First-principles data

[r2SCAN meta-GGA] copper iron oxide Cu₃Fe₂O₈ (R3m): highest magnetic moment on any atom = 3.52 μB, magnetisation μ_0M = 0.26 T, absolute spin polarisation at the Fermi level = 100 %, FM stabilisation energy against the most favourable competing order = -107 meV per magnetic atom
[r²SCAN+rVV10] SeO₂ (P2₁/m): highest magnetic moment on any atom = 0.17 μB, magnetisation μ_0M = 0.02 T, absolute spin polarisation at the Fermi level = 38 %, FM stabilisation energy against the most favourable competing order = 9.8 meV per magnetic atom
[r²SCAN+rVV10] OsSBr₉ (R3): highest magnetic moment on any atom = 1.63 μB, magnetisation μ_0M = 0.00 T, FM stabilisation energy against the most favourable competing order = -11 meV per magnetic atom
[r²SCAN+U] FeF3 (R-3): highest magnetic moment on any atom = 4.09 μB, magnetisation μ_0M = 0.00 T, FM stabilisation energy against the most favourable competing order = -9 meV per magnetic atom; vs expt.: FeF3 (R-3c): saturation magnetisation 0.004 T (300 K, weak ferromagnetic moment); FeF3 (pyrochlore, Fd-3m): ordered moment 3.32 μB (for Fe, neutron diffraction)
[r2SCAN meta-GGA] Sc-Bi compound Sc₂Bi (I4/mmm): highest magnetic moment on any atom = 0.49 μB, magnetisation μ_0M = 0.25 T, absolute spin polarisation at the Fermi level = 34 %, FM stabilisation energy against the most favourable competing order = 31 meV per magnetic atom
[r²SCAN+U] Li2Fe3RuO8 (P63mc): highest magnetic moment on any atom = 3.90 μB, magnetisation μ_0M = 0.98 T, FM stabilisation energy against the most favourable competing order = -154 meV per magnetic atom
[r2SCAN meta-GGA] U₂BN (P2₁/m): highest magnetic moment on any atom = 1.37 μB, magnetisation μ_0M = 0.00 T, absolute spin polarisation at the Fermi level = 0.0 %, FM stabilisation energy against the most favourable competing order = -8 meV per magnetic atom
[r2SCAN meta-GGA] Y-Cd compound YCd₂ (P6/mmm): highest magnetic moment on any atom = 0.12 μB, magnetisation μ_0M = 0.03 T, absolute spin polarisation at the Fermi level = 25 %, FM stabilisation energy against the most favourable competing order = 3 meV per magnetic atom
[r2SCAN meta-GGA] Mn4Al (P21/m): highest magnetic moment on any atom = 3.72 μB, magnetisation μ_0M = 0.00 T, absolute spin polarisation at the Fermi level = 0.0 %, FM stabilisation energy against the most favourable competing order = -108 meV per magnetic atom
[r²SCAN+rVV10] Bi₃EuO₄Cl₃ (I4mm) (remark: the magnetic order is undecided): highest magnetic moment on any atom = 6.47 μB, magnetisation μ_0M = 0.38 T, absolute spin polarisation at the Fermi level = 86 %, FM stabilisation energy against the most favourable competing order = 0.0 meV per magnetic atom
[r2SCAN meta-GGA] titanium chromium arsenide TiCrAs (Pnma): highest magnetic moment on any atom = 2.64 μB, magnetisation μ_0M = 0.00 T, absolute spin polarisation at the Fermi level = 0.0 %, FM stabilisation energy against the most favourable competing order = -227 meV per magnetic atom
[r2SCAN meta-GGA] Mn-Cu-Zn compound MnCu₂Zn (Fm3̄m): highest magnetic moment on any atom = 3.84 μB, magnetisation μ_0M = 0.90 T, absolute spin polarisation at the Fermi level = 30 %, FM stabilisation energy against the most favourable competing order = 72 meV per magnetic atom